At the PBEsol+SOC level, Re_Te in α-TeO2 (substitution level 1/8) (remark: doubtful: the moment doesn't fit the electron count, so bands are partly filled on this k-mesh) shows a net spin moment of the cell of 2.817 μB, a largest spin moment on one atom of 2.086 μB and a largest orbital moment on one atom, in size of 0.182 μB.

At the EV93 level, Co_Nb (3-fold site) in Ba5Nb4O15 (P-3m1, trigonal) (substitution level 1/4) shows a net spin moment of the cell of 2.004 μB and a largest spin moment on one atom of 1.146 μB.

According to vdW-DF2, Sn_Sb in Al4As3Sb (I2_12_12_1, orthorhombic) (substitution level 1/4) (remark: doubtful) has a net spin moment of the cell of 0.176 μB and a largest spin moment on one atom of 0.038 μB.

At the vdW-DF-C09 level, N_O (next to 3 Ge) in TiGeO4 (Pmmm, orthorhombic) (3.12% N substitution) shows a net spin moment of the cell of 1 μB and a largest spin moment on one atom of 0.828 μB.

According to DFT-PBEsol, Zn substituting for Tl in Tl2ZrBr6 (C2/m) (1 in 8) has a net spin moment of the cell of 1 μB and a largest spin moment on one atom of 0.235 μB.

At the DFT-r2SCAN level, O_F (6-fold site) in Cs2RbTiF6 (I4/m, tetragonal) (substitution level 1/18) shows a net spin moment of the cell of 2 μB and a largest spin moment on one atom of 0.752 μB.

According to DFT-PBEsol, Ce_Y in 2H-YCuO2 (substitution level 1/8) has a net spin moment of the cell of 1 μB and a largest spin moment on one atom of 0.787 μB.

According to TM, Se_Bi in rhombohedral perovskite BiAlO3 (substitution level 1/8) has a net spin moment of the cell of 1 μB and a largest spin moment on one atom of 0.392 μB.

At the r2SCAN+D3(BJ)-ATM level, Ca_Zr in scheelite-type ZrGeO4 (substitution level 1/4) shows a net spin moment of the cell of 2 μB and a largest spin moment on one atom of 0.227 μB.

At the DFT-r2SCAN level, Sr_K in perovskite KNiF3 (substitution level 1/6) (remark: doubtful) shows a net spin moment of the cell of 0.001 μB and a largest spin moment on one atom of 1.627 μB.

At the optB88-vdW level, Ir_Ge in wurtzite-derived MgGeN2 (substitution level 1/8) shows a net spin moment of the cell of 1 μB and a largest spin moment on one atom of 0.459 μB.

At the optB86b-vdW+U level, neutral Mn_Cl in MnN4H8Cl2 (C2/m, monoclinic) (30 atoms per supercell) shows a net spin moment of the cell of 14 μB and a largest spin moment on one atom of 4.618 μB.

At the PBEsol+SOC level, neutral V_Ni (next to 4 N) in RbNiC2N2Br (I4/mmm, tetragonal) (28 atoms per supercell) shows a net spin moment of the cell of 1.986 μB, a largest spin moment on one atom of 1.156 μB and a largest orbital moment on one atom, in size of 0.078 μB.

According to r2SCAN+rVV10, Bi_Mn in Mg5MnS6 (C2/m, monoclinic) (substitution level 1/4) (remark: doubtful: the run may have ended in a false, metastable or unconverged electronic or spin state) has a net spin moment of the cell of 15.94 μB.

According to GAM, Zr substituting for La (site 1 of 2) in La2TaNbO8 (P2) (1 in 4) has a net spin moment of the cell of 1 μB and a largest spin moment on one atom of 0.595 μB.

At the DFT-PBEsol level, Ce_La (19-fold site) in La2Ti2SiO9 (C2/m, monoclinic) (substitution level 1/4) shows a net spin moment of the cell of 0.987 μB and a largest spin moment on one atom of 0.716 μB.